First-principles data

tetragonal InIrMgTi (No. 99) | DFT (r2SCAN) | avg. Bader charge (Mg) 1.57 e | avg. Bader charge (Ti) 1.36 e | avg. Bader charge (Ir) -2.05 e | avg. Bader charge (In) -0.88 e
trigonal Nb₂Se₃ (No. 156) | r2SCAN+rVV10 | avg. Bader charge (Nb) 1.33 e | avg. Bader charge (Se) -0.89 e
RbTl2UI8 (P-1) | r2SCAN+U | avg. Bader charge (Rb) 0.86 e | avg. Bader charge (Tl) 0.61 e | avg. Bader charge (U) 2.01 e | avg. Bader charge (I) -0.51 e
monoclinic Ce₂O₆RaSr (No. 11) | DFT (r2SCAN) | avg. Bader charge (Ra) 1.60 e | avg. Bader charge (Sr) 1.63 e | avg. Bader charge (Ce) 2.32 e | avg. Bader charge (O) -1.31 e
Mg2NbN3 (Cmc21) | DFT (r2SCAN) | avg. Bader charge (Mg) 1.71 e | avg. Bader charge (Nb) 2.33 e | avg. Bader charge (N) -1.92 e
orthorhombic AlNi₉Y₂ (No. 65) | DFT (r2SCAN) | avg. Bader charge (Y) 1.72 e | avg. Bader charge (Ni) -0.58 e | avg. Bader charge (Al) 1.77 e
monoclinic B₄Fr₂GeO₉ (No. 5) | DFT (r2SCAN) | avg. Bader charge (Fr) 0.92 e | avg. Bader charge (Ge) 2.53 e | avg. Bader charge (B) 2.42 e | avg. Bader charge (O) -1.56 e
orthorhombic TiAs₂ (titanium diarsenide) (No. 62) | DFT (r2SCAN) | avg. Bader charge (Ti) 1.45 e | avg. Bader charge (As) -0.73 e
monoclinic Ba₂F₇La (No. 8) | DFT (r2SCAN) | avg. Bader charge (Ba) 1.72 e | avg. Bader charge (La) 2.40 e | avg. Bader charge (F) -0.83 e
monoclinic Ba₂IO₄P (No. 14) | DFT (r2SCAN) | avg. Bader charge (Ba) 1.64 e | avg. Bader charge (P) 3.85 e | avg. Bader charge (O) -1.58 e | avg. Bader charge (I) -0.79 e
tetragonal BaP₄Pd₈ (No. 87) | DFT (r2SCAN) | avg. Bader charge (Ba) 1.41 e | avg. Bader charge (Pd) -0.11 e | avg. Bader charge (P) -0.13 e
SnP2O7 (Pa-3) | DFT (r2SCAN) | avg. Bader charge (Sn) 2.87 e | avg. Bader charge (P) 3.95 e | avg. Bader charge (O) -1.54 e
monoclinic GeO₄Pt (No. 12) | r2SCAN+rVV10 | avg. Bader charge (Pt) 1.62 e | avg. Bader charge (Ge) 2.43 e | avg. Bader charge (O) -1.01 e
KAlP2S7 (C2) | DFT (r2SCAN) | avg. Bader charge (K) 0.88 e | avg. Bader charge (Al) 2.36 e | avg. Bader charge (P) 1.60 e | avg. Bader charge (S) -0.92 e
orthorhombic Rb₂O₂ (rubidium peroxide) (No. 71) | DFT (r2SCAN) | avg. Bader charge (Rb) 0.82 e | avg. Bader charge (O) -0.82 e
ScPtAu2 (I-4m2) | DFT (r2SCAN) | avg. Bader charge (Sc) 1.71 e | avg. Bader charge (Pt) -0.69 e | avg. Bader charge (Au) -0.51 e
InCrSbO6 (P42nm) | r2SCAN+U | avg. Bader charge (In) 2.04 e | avg. Bader charge (Cr) 2.13 e | avg. Bader charge (Sb) 3.08 e | avg. Bader charge (O) -1.21 e
monoclinic Sc₂Zr (No. 12) | DFT (r2SCAN) | avg. Bader charge (Sc) 0.89 e | avg. Bader charge (Zr) -1.77 e
Cu2CoCl4 (I-42m) | r2SCAN+U | avg. Bader charge (Cu) 0.67 e | avg. Bader charge (Co) 1.19 e | avg. Bader charge (Cl) -0.63 e
C15H12ClNO2 (C2) | r2SCAN+rVV10 | avg. Bader charge (C) 0.19 e | avg. Bader charge (H) 0.10 e | avg. Bader charge (O) -1.22 e | avg. Bader charge (N) -1.35 e | avg. Bader charge (Cl) -0.26 e
cubic GeIn₄S₄ (No. 205) | DFT (r2SCAN) | avg. Bader charge (In) 1.06 e | avg. Bader charge (Ge) -0.42 e | avg. Bader charge (S) -0.96 e
rhombohedral Rb₃S₈Sm₃U (No. 166) | r2SCAN+rVV10 | avg. Bader charge (Rb) 0.82 e | avg. Bader charge (Sm) 1.96 e | avg. Bader charge (U) 2.13 e | avg. Bader charge (S) -1.31 e
Tl2CaPbBr6 (P21/c) | r2SCAN+rVV10 | avg. Bader charge (Tl) 0.70 e | avg. Bader charge (Ca) 1.56 e | avg. Bader charge (Pb) 1.22 e | avg. Bader charge (Br) -0.70 e
triclinic C₈H₈N₁₈O₈ (No. 2) | r2SCAN+rVV10 | avg. Bader charge (C) 1.44 e | avg. Bader charge (H) 0.52 e | avg. Bader charge (O) -0.47 e | avg. Bader charge (N) -0.66 e